At the PBEsol level, Ga3AlAs4 (gallium aluminum arsenide) (space group P-4m2, no. 115) (remark: doubtful) shows a density of 4.885 g/cm³.
According to PBEsol, AgInOS (space group R3m, no. 160) has a density of 7.010 g/cm³, a mean distance to the nearest neighbour of 2.416 Å, a lattice constant a of 3.515 Å, a lattice constant c of 17.98 Å and a mean distance from the In site to its 3 nearest neighbours of 2.246 Å.